Calculations on the Ga0.4375In0.5625As/GaSb0.6875P0.3125 heterojunction grown on InP(110) with HSE06+SOC yield a VBM of Ga0.4375In0.5625As relative to GaSb0.6875P0.3125 of -0.451 eV and a calculated energy gap of Ga0.4375In0.5625As of 0.608 eV. With r²SCAN+rVV10 with HSE06 band edges, we obtain for Sc(0001) on top of K-terminated cubic perovskite-type KMgF3(001) an n-type Schottky barrier of 2.34 eV. With r2SCAN, we obtain for BaThN2 (P63/mmc) an E_f of -1.43 eV atom⁻¹. Calculations on Fm-3m KH(110) on Pnma CsPbBr3(010), fit 2 with r²SCAN+rVV10 with HSE06 band edges yield a VBM of KH relative to CsPbBr3 of -1.93 eV and a CBM of KH relative to CsPbBr3 of 0.909 eV. With r²SCAN+rVV10 with HSE06 band edges, we obtain for SrBiO3(010) [P2_1/c] with a CdSe(110) [F-43m] overlayer, fit 2 a VBM of CdSe relative to SrBiO3 of 0.626 eV and a CBM of CdSe relative to SrBiO3 of 0.926 eV. Calculations on I4/mmm Ca4Sb2O(001) on Pm-3m CsPbF3(100) with r²SCAN+rVV10 with HSE06 band edges yield a VBM of Ca4Sb2O relative to CsPbF3 of 2.84 eV and a CBM of Ca4Sb2O relative to CsPbF3 of 1.44 eV. Calculations on a Cu(110) [Fm-3m] contact to Rb2TeCl6(110) [Fm-3m] with r²SCAN+rVV10 with HSE06 band edges (remark: this method failed a lab check: a barrier's change between two metals on one substrate) yield an n-type Schottky barrier of 0.0784 eV and a p-type Schottky barrier of 3.00 eV. Calculations on Ta3N (C222_1, #20) with r2SCAN yield a cell volume per atom of 14.8 Å3/atom.